Calculated properties

Task: estimate the HSE06-D3(BJ)//r2SCAN+rVV10 with a CCSD(T) cluster correction result for the reaction O-SiCl3* + H2O2 → O-SiCl2(OOH)* + HCl (co-reactant's ligand exchange; following O-H* + SiCl4 → O-SiCl3* + HCl; the grafted Si is bonded to one O of the surface) on low-cristobalite SiO₂(101) carrying 4.9 single (Q³) SiOH groups per 100 Å² (1.63 nm² cell) (remark: r2SCAN+rVV10 missed its lab check on barriers).
Answer: activation energy from the adsorbed state 1.10 eV, relative energy of the TS (separated reactants = 0) 0.51 eV and Ea,rev (from adsorbed products) 1.01 eV